According to rev-vdW-DF2//r²SCAN+rVV10, a neutral Bi atom on Si's site in clean Si(001)-(2×1) capped with a single atomic layer of As (2.36 nm² cell) (remark: r2SCAN+rVV10 missed its lab check; includes a rearrangement of the surface) has a segregation energy from the ninth atomic layer to the third atomic layer (under a dimer row) (negative if favourable) of 0.31 eV.

At the rev-vdW-DF2//r²SCAN+rVV10 level, a neutral Te atom on Si's site in H/Si(001)-(2×1) with ε∥ = −1.5% (2.29 nm² cell) (remark: r2SCAN+rVV10 missed its lab check; includes a rearrangement of the surface) shows a segregation energy from the ninth atomic layer to the third atomic layer (under a dimer row) (negative if favourable) of -0.35 eV.